Computed values

According to scalar-relativistic r²SCAN, a free pair of neutral aluminum and copper atoms (sign convention: + for a positive Cu end, state: lowest found) has a dipole moment at a separation of 1.1 Å of -0.33 D, a dipole moment at a separation of 1.2 Å of -0.30 D, a dipole moment at a separation of 1.3 Å of -0.22 D, a dipole moment at a separation of 1.4 Å of -0.11 D, a dipole moment at a separation of 1.5 Å of 0.08 D and a dipole moment at a separation of 1.6 Å of 0.20 D.

At the r2SCAN meta-GGA level, a Zn atom (neighbours O at 1.94, 1.95, 1.95 and 2.06 Å; nearest metal Ga at 3.10 Å; 2.58 Å from the defect) at interstitial H (charge +1; as a hydroxyl; nearest metals Zn at 2.5 Å, In at 2.5 Å, Ga at 2.5 Å, Zn at 2.6 Å and In at 2.7 Å) in In-Ga-Zn oxide (amorphous, 1:3:2 metal atomic ratio) (remark: not checked against measurements; a learned potential made the glass; without the cell's charged background, about 0.2 eV higher per unit of positive charge; with the core hole its sign may differ) shows an initial-state Zn 1s core-level binding energy shift relative to the Zn average in the defect-free film of 0.18 eV and an initial-state Zn 1s core-level binding energy shift relative to the same atom in the defect-free structure of 0.38 eV.

According to harmonic transition-state theory on optB88-vdW//rev-vdW-DF2, the reaction Ru(EtCp)(dmpd)* → Ru(cyclo[C(CHCH3)CHCHCHCH])(dmpd)* + H* on Ru(0001) precovered with 0.6 dmpd per nm² (1.59 nm² cell, dmpd: 2,4-dimethylpentadienyl) (remark: the same calculation in rev-vdW-DF2 missed its lab check on clean surfaces' barriers; may be too fast, as any rise to the separated fragments isn't counted) has a log10 of the forward rate constant in s⁻¹ at 200 °C of 8.9, a log10 of the forward rate constant in s⁻¹ at 300 °C of 9.6 and a log10 of the forward rate constant in s⁻¹ at 400 °C of 10.1.

According to PBEsol ΔSCF on r²SCAN geometries, a S substitutional in diamond (C) (charge +2, atom: C with 3 C at 1.54 Å and 1 S at 1.70 Å, 1.7 Å from the defect) (remark: such values missed their lab check) has a C 1s BE shift vs. pristine crystal of 2.82 eV.

According to BEEF-vdW on rev-vdW-DF2 geometries, an ordered monolayer of the sulfonic acid C18H38O3S (R-SO3H → RSO3* + H*, R = octadecyl, H* on a surface anion) on bare monoclinic WO3(001) substrate (remark: this kind of calculation missed its lab check; at one density or more, protons moved, so the layer isn't quite the equation's product) has a molecular surface concentration (1.84 or 3.69, whichever has the lower energy per molecule) of 3.69 molecules/nm².

According to r²SCAN on r²SCAN+rVV10 geometries, the reaction Si-O + NH3 → Si-NH2 + H-O of one molecule with one Si-O bond in amorphous Al2SiO5 (at one 1.57 Å bond picked for a low transition state, with the attacked Si bonded to 4 O, and the leaving O to 1 Si and 1 Al at an angle of 147° to the bond) (remark: barely checked against measurements; a learned potential made the glass; other bonds change too; probably about 0.2 eV too low, to judge by coupled cluster on molecules; the search is unsure in glasses with a metal; the attacked bond doesn't fully break) has a saddle-point energy (isolated molecule + pristine glass taken as zero) of 0.95 eV.

At the optB88-vdW//rev-vdW-DF2 level, the elementary step *CH3N → *CH2N + *H on tetragonal-phase MoSi2(110) with mixed Mo/Si termination (remark: the same calculation in rev-vdW-DF2 missed its lab check) shows a forward activation barrier from the adsorbed reactant of 0.84 eV.

At the RPBE//rev-vdW-DF2 level, the reaction MoCp2Cl* → MoCpCl* + (Cp)* on Mo(110) (remark: further bonds break past the saddle; the top lies below the separated reactants or products) shows a forward activation barrier from the adsorbed reactant of -0.01 eV.

According to HISS, substitutional N at the O site with added H near the interface between amorphous Al2O3 and bixbyite In2O3(001) (0.1 Å deep in bixbyite-phase In2O3, relative to interface 1) (remark: one site in one model; not checked against measurements) has an energy gain on capture of a free H atom (positive if bound) without change of the charge state 0 of 4.76 eV and an energy cost of removing the bound H as a free atom with E_F at the conduction band edge of bixbyite-phase In2O3 of 4.06 eV.

At the HSE06 (partly with r²SCAN force constants) + T-matrix and Boltzmann transport level, oxygen vacancies in monoclinic ZrO2 (1×10²⁰ defects per cm³ of charge +2 on 3-coordinated O sites, excluding scattering by free carriers, axes a, b, c in order of increasing length) (remark: the same calculation in r2SCAN missed its lab check on dopants that give free carriers; the defect's scattering is probably a little low; the host's anharmonic force constants fit less well than usual; a lower structure may have been missed; this charge state may not be the stable one) shows a lattice thermal conductivity κ_lat in the [100] direction at 300 K of 9.31 W/m-K, a κ_L along b at 300 K of 11.0 W/m-K and a κ_ph (⊥ ab, T = 300 K) of 8.26 W/m-K.

At the r2SCAN meta-GGA level, an O atom (bonded to 2 In and 2 Zn; 2.38 Å from the defect) at an O vacancy (charge 0; the missing O was bonded to 2 In and 2 Zn; nearest metals Zn at 1.6 Å, In at 1.7 Å, In at 2.4 Å, Zn at 2.4 Å and Zn at 3.7 Å) in In-Ga-Zn oxide (amorphous, 2:1:3 metal atomic ratio) (remark: not checked against measurements; a learned potential made the glass; with the core hole its sign may differ) shows an initial-state O 1s core-level binding energy shift relative to the O average in the defect-free film of 0.21 eV and an initial-state O 1s core-level binding energy shift relative to the same atom in the defect-free structure of 0.26 eV.

At the r2SCAN meta-GGA level, H bound to the C vacancy in tetragonal Ti2CN (space group I41/amd, No. 141) (H coordinated to 6 Ti, one N atom shifted from its own site onto the C sublattice) (remark: rough, from a coarse k-mesh) shows an Ω_rel of 0.1 Å^3.

According to r²SCAN on r²SCAN+rVV10 geometries, a C atom (bonded to 3 H and F) of intact adsorbed CH3F on amorphous Al2O3 with 7.2 OH per nm² (coverage 0.90 per nm²) (remark: one small patch, and a learned potential made the glass; the surface is metastable, as it has a lower form; less sure, as electrons probably drifted into a level that the hole pulls down) has an atoms-in-molecules (AIM) charge on C with the core vacancy present and its charge counted of -0.51 e and a screening electrons gained by the adsorbate with the core hole (Bader count, which overstates charge transfer) of 0.15.

At the a mean-field microkinetic model on rev-vdW-DF2 (worse than guessing on published processes) level, IrSi growth on Si-terminated IrSi(011) (unit cell with b < a < c) by thermal ALD with Ir(CH2CHCH2)3, Si2Cl6 and H2 dosed in that order (doses: 10 Pa for 2 s then 100 Pa for 10 s then 100 Pa for 10 s, with 5 s purges) (remark: this model missed its lab check; growth from the precursor alone may be false; the model has no sink for the precursor's carbon, so any that stays limits growth; unlimited, CVD-like growth from an endless supply of gas, off the film's composition, with solid C favoured) shows a net number of Ir atoms deposited per unit area per cycle at 300 °C of 7.9 atoms/nm², a net number of Si atoms deposited per unit area per cycle at 300 °C of 0.44 atoms/nm², a net number of Ir atoms deposited per unit area per cycle at 400 °C of 430 atoms/nm² and a net number of Si atoms deposited per unit area per cycle at 400 °C of 1.1 atoms/nm².

According to TASK on r²SCAN+rVV10 geometries, 2H-phase WS2 (P63/mmc) with 12.5% substitution of V for W (dopant density 2.3×10²¹ cm⁻³) (layered bulk, neutral dopants in a periodic supercell, undoped r2SCAN+rVV10 lattice parameters, without SOC) (remark: not checked against measurements) has a mean energy of the second-lowest majority-spin V d level in the valence band (above the valence band edge) of -0.630 eV, a bottom of the second-lowest majority-spin V d level in the valence band (above the valence band edge) of -0.800 eV, a top of the second-lowest majority-spin V d level in the valence band (above the valence band edge) of -0.050 eV, a filling of the second-lowest majority-spin V d level in the valence band of 56 % and a share on V of the second-lowest majority-spin V d level in the valence band of 32 %.

At the B2GP-PLYP-D3(BJ)//ωB97X-D3(BJ) level, gaseous ZrHCl (name: chlorohydridozirconium) (remark: the singlet is spin-contaminated, so the true gap is probably about twice this) shows a S–T gap E_singlet − E_triplet (without ZPVE) of 0.14 eV.